First-principles data

Ba2Au (P-3m1), Ni substituting for Au, 1 in 9
functional: HISS
density of states within about 0.4 eV of the Fermi level: 0.721 states/eV per atom